## Pd6Mg2B (space group Fm-3m, #225), +3% uniaxial deformation along [110]
hybrid DFT (HSE06) results
density of states within about 0.2 eV of the Fermi level: 0.176 states/eV per atom

## Hf3S5Te (space group P3m1, #156), (0001)-plane biaxial strain: +2.4%
r²SCAN+D3(BJ) results
strain normal to the (0001) plane: -1.124 %

## PbSr5Se6 (space group P-31m, #162)
DFT-PBEsol results
lowest optical phonon at the zone centre (negative if imaginary): 50.54 cm⁻¹
mean electronic relative permittivity: 6.415
long-wavelength refractive index (mean over directions): 2.533
birefringence (extraordinary less ordinary index): 0.066

## NbCs2Br2I4 (space group I4/mmm, #139)
hybrid DFT (HSE06) results
remark: doubtful: it includes the strain energy of another functional's geometry
energy of formation: -1.3 eV/atom

## ZnHg2MgSe4 (space group R3m, #160)
SCAN0 results
theoretical smallest direct gap: 1.718 eV

## MoO3 (space group Cmcm), +1.6% biaxial strain in the (100) plane, other dimensions held
r²SCAN+rVV10 results
mean distance to the nearest neighbour: 1.798 Å
shortest distance from O to its first shell of neighbours: 1.668 Å
longest distance from O to its first shell of neighbours: 1.957 Å

## MgLi2SiS4 (space group I-42m)
DD-r²SCANH results
theoretical smallest direct gap: 5.347 eV

## SnZrS2Se2 (space group Cm, #8)
PET-MAD-S 1.6 (machine-learned potential) results
volume: 25 Å³/atom

## TaZrK2O6 (space group Fm-3m, #225), (001)-plane biaxial strain: +1.5%
DFT (LDA) results
theoretical band gap: 0.0 eV

## RuLaC2 (space group Cmcm, #63)
BEEF-vdW results
volume: 15 Å³/atom

## ZnCu4Hf (space group F-43m, #216)
vdW-DF-C09 results
energy of formation: -0.2 eV/atom

## SnTi2Ba2O8 (space group C2/m, #12)
r²SCAN+rVV10 results
remark: doubtful
hole mass (harmonic mean over directions): 1.433 m_e